{"compound": "Sr3GeO", "space_group": "Pnma", "system": "(100) face", "method": "band alignment in G0W0 (on r2SCAN's bands)", "remark": "about 0.3 eV less on a face of like energy", "ionization energy (G0W0) [eV]": 2.40, "electron affinity χ at the G_0W_0 level [eV]": 1.41}
{"compound": "TiBi2O5", "space_group": "Cmc2_1", "system": "(310) face", "method": "band alignment in G0W0 (on r2SCAN's bands)", "ionization energy (G0W0) [eV]": 8.01, "electron affinity χ of the lowest-energy surface from G_0W_0 [eV]": 3.73}
{"compound": "HgInPSe", "space_group": "R3m", "system": "(11-20) surface", "method": "band alignment in G0W0 (on r2SCAN's bands)", "ionization energy (G0W0) [eV]": 5.97, "electron affinity χ of the lowest-energy surface from G_0W_0 [eV]": 5.38}
{"compound": "chalcopyrite BeSiAs2", "system": "(110) face", "method": "band alignment in G0W0 (on r2SCAN's bands)", "ionization energy (G0W0) [eV]": 6.10, "electron affinity χ of the lowest-energy surface from G_0W_0 [eV]": 4.19}